Calculated properties

Li7Ge2 (No. 65) was studied in r²SCAN, for the best-conducting or the mean polarisation (remark: above a zero of ε1 at 0.84 eV that is too damped to count), where its energy of the lowest-lying plasmon mode for the most conducting or the mean polarization equals 12.67 eV.